Calculated properties

| crystal | space group | case | method | remark | electron work function [eV] |
|---|---|---|---|---|---|
| Pd4Si (palladium silicide) | - | (101) surface slab, ~9 Å thick, outermost Pd replaced by Ag | r²SCAN | - | 4.40 |
| Sc-Rh-In compound Sc5RhIn4 | P4/mmm, tetragonal | (101) slab, 12.5 Å thick film | DFT-LDA | - | 3.13 |
| Ti4Ir3 | - | (10-10) film, about 13 Å thick | GGA-PBEsol | - | 3.85 |
| Mg-Zn-Al compound Mg3ZnAl | C2/m, monoclinic | (110) slab, 4.2 Å thick film | GGA-PBEsol | - | 3.49 |
| Co-Pd-Al compound CoPd4Al5 | P4/mmm, tetragonal | (110) slab, 8.5 Å thick film | HSE | doubtful | 4.80 |
| Ca6O5F(010) surface | C2/m, monoclinic | 10.1 Å thick film | GGA-PBEsol | - | 2.94 |
| Hf4Fe | I4/m | (100) surface, 3.8 Å film | DFT-LDA | - | 3.45 |
| Ni-Au-Ag compound NiAu4Ag | P4/mmm, tetragonal | (110) slab, 8.1 Å thick film | r²SCAN+rVV10 | - | 5.02 |
| NbSn2S6 (niobium tin sulfide) | - | nanosheet | GGA-PBEsol | - | 6.09 |
| Au-Ag-In compound Au2Ag8In | C2/m, monoclinic | (001) slab, 18.7 Å thick film | r²SCAN | - | 4.26 |
| NbMoSe4 | C2/m | sheet, 3 layers | HSE06+D3(BJ) | - | 5.74 |
| MnHfSb2 (manganese hafnium antimonide) | P-3m1, trigonal | (10-10) slab, 6.9 Å thick film | r²SCAN | - | 4.72 |
| ScZr2Ni2 | P4/mbm | (100) surface, 14.5 Å film | HSE | - | 3.81 |
| Ba-Sr-Pt compound BaSrPt | F-43m, cubic | (110) slab, 15.8 Å thick film | r²SCAN | - | 2.36 |
| Au-Ag-Sn compound Au6Ag5Sn | C2/m, monoclinic | (010) slab, 4.4 Å thick film | HSE | - | 4.44 |
| TiCu3 | P63/mmc | (10-10) surface, 9.2 Å film | optB86b-vdW | - | 4.19 |
| CaYRh2 | P4/mmm | (110) surface, 9.5 Å film | HSE | - | 3.20 |
| Rh-Cu-Al compound RhCu5Al6 | Cmmm, orthorhombic | (010) slab, 12.6 Å thick film | GAM | - | 4.56 |
| MnFeB2 (manganese iron boride) | Amm2, orthorhombic | (010) slab, 8.7 Å thick film | r²SCAN+rVV10 | - | 4.38 |